- bare Mo(110), reaction HfCpCl3 → C5H4Cl3Hf* + H* (by C-H scission; HfCpCl3 = trichloro(cyclopentadienyl)hafnium), 1.12 nm² cell, gas at 10 Pa: transition-state theory on r2SCAN+rVV10 (remark: this method missed its lab check on sticking probabilities; a lower path may exist; other bonds change too; the adsorbed molecule has a nearly broken bond; with estimated vibrations) Arrhenius activation energy at 250 °C, relative to the adsorbed state 0.44 eV, log10(A / s⁻¹) for the reaction from the adsorbed state at 250 °C 13.2, log10 of the forward rate constant from the adsorbed state (s⁻¹) at 250 °C 8.9